Simulation summary

AgSbP2Se6 (P-31c) by r2SCAN+rVV10 -> enthalpy of formation -0.18 eV atom⁻¹
lithium manganese iron oxide LiMn₂FeO₄ (Pmn2₁, #31) by r2SCAN+U -> enthalpy of formation -1.96 eV atom⁻¹
sodium nickel tin oxide Na₂NiSn₂O₆ (C2/m, #12) by r2SCAN+U -> enthalpy of formation -1.84 eV atom⁻¹
DyPtAuIn (F-43m) by GGA-PBE -> enthalpy of formation -0.80 eV atom⁻¹
intermetallic CsPbSn (C2, #5) by r2SCAN meta-GGA -> enthalpy of formation -0.27 eV atom⁻¹
thorium tantalum oxide Th₂Ta₃O₁₁ (P6̄2m, #189), nonmagnetic calculation by r2SCAN meta-GGA -> enthalpy of formation -3.33 eV atom⁻¹
intermetallic Cs₂CaMgBi₂ (Ibam, #72) by r2SCAN+rVV10 -> enthalpy of formation -0.78 eV atom⁻¹
B1 Fe2 Ge3 V3 (P6₃/mcm, #193) by GGA-PBEsol -> enthalpy of formation -0.39 eV atom⁻¹
magnesium cadmium sulfide MgCd₂S₃ (P3̄m1, #164) by r2SCAN+rVV10 -> enthalpy of formation -1.05 eV atom⁻¹
beryllium palladium fluoride BePdF₆ (P1̄, #2) by r2SCAN+rVV10 -> enthalpy of formation -2.16 eV atom⁻¹
magnesium manganese arsenide MgMn₂As₂ (P4̄m2, #115) by r2SCAN meta-GGA -> enthalpy of formation -0.56 eV atom⁻¹
intermetallic Cs₃RbPb₄ (Cmcm, #63) by r2SCAN meta-GGA -> enthalpy of formation -0.35 eV atom⁻¹
Sr(OH)Cl·H₂O (Cm, #8) by r2SCAN+rVV10 -> enthalpy of formation -1.81 eV atom⁻¹
lead titanium oxide PbTiO₃ (Fd3̄m, #227), nonmagnetic calculation by GGA-PBE -> enthalpy of formation -2.12 eV atom⁻¹; vs measured: PbTiO3 (P4mm): formation enthalpy -1195 kJ/mol (298 K)
BaLaCoO4 (C2/m) by r2SCAN+U -> enthalpy of formation -2.66 eV atom⁻¹
F8 Lu2 O2 Sr3 (C2/m, #12) by r2SCAN meta-GGA -> enthalpy of formation -4.16 eV atom⁻¹
rubidium potassium oxide Rb₃K₅O₄ (P4̄3m, #215) by r2SCAN meta-GGA -> enthalpy of formation -1.12 eV atom⁻¹
MnAgAs (P-62m) by r2SCAN meta-GGA -> enthalpy of formation -0.13 eV atom⁻¹
RbPb2Br5 (I4/mcm) by GGA-PBE -> enthalpy of formation -1.15 eV atom⁻¹
Fr2CsTe2 (R-3m) by r2SCAN+rVV10 -> enthalpy of formation -1.11 eV atom⁻¹
copper magnesium nickel oxide CuMg₃Ni₃O₈ (P1̄, #2) by r2SCAN meta-GGA -> enthalpy of formation -1.81 eV atom⁻¹
Cu1 Rh1 Se3 Te1 (Pm, #6) by r2SCAN meta-GGA -> enthalpy of formation -0.29 eV atom⁻¹
hexagonal LiMnBO₃ by r2SCAN+U -> enthalpy of formation -2.44 eV atom⁻¹
silver beryllium fluoride Ag₄BeF₄ (I4̄2m, #121) by HSE06 hybrid DFT -> enthalpy of formation -1.60 eV atom⁻¹